DFT results

Cuᵢ diffusion in MoSi₂ in I4/mmm, no. 139 was studied in PBEsol on r2SCAN geometries (remark: not checked against measurements; may not be converged with the cell's size), where its solution energy at the highest saddle point, relative to bulk Cu equals 6.36 eV.
Agᵢ diffusion in TiB₂ in P6/mmm, no. 191 was studied in PBEsol on r2SCAN geometries (remark: not checked against measurements; may not be converged with the cell's size), where its solution energy at the highest saddle point, relative to bulk Ag equals 13.70 eV.
Within r2SCAN meta-GGA, Taᵢ diffusion in WSi₂ in I4/mmm, no. 139 (remark: not checked against measurements; may not be converged with the cell's size) is found to have a solution energy at the highest saddle point, relative to bulk Ta of 10.05 eV.
Within PBEsol on r2SCAN geometries, Alᵢ diffusion in ZrB₂ in P6/mmm, no. 191 (remark: not checked against measurements; may not be converged with the cell's size; a lower path may be missing) is found to have a solution energy at the highest saddle point, relative to bulk Al of 12.14 eV.
Cu migration by the interstitial mechanism in Ta in Im-3m was studied in RPBE on r2SCAN geometries (remark: not checked against measurements), where its solution energy at the highest saddle point, relative to bulk Cu equals 3.52 eV.